crystal & system & theory & remark & result \\
\hline
clean amorphous InGaZnO4 surface & C atom (bonded to H, O and 2 C) of intact adsorbed AlMe2(OiPr), areal coverage of 0.86 per square nanometer & r²SCAN+rVV10 & one small patch, and a learned potential made the glass & C-H bond distance 1.10 angstrom; C-O bond distance 1.46 angstrom; shortest C–C bond length 1.51 angstrom; largest bond length d(C–C) 1.52 angstrom; height h above the top non-H atom of the adsorbate-free slab 1.3 angstrom \\
ZrF4 adsorbed on α-cristobalite SiO2(101) with 4.9 single silanols per nm² & coverage 0.61 per nm², intact & rev-vdW-DF2//r²SCAN+rVV10 & the same calculation in r2SCAN+rVV10 missed its lab check & energy of adsorption, negative when adsorption is favorable -1.30 eV \\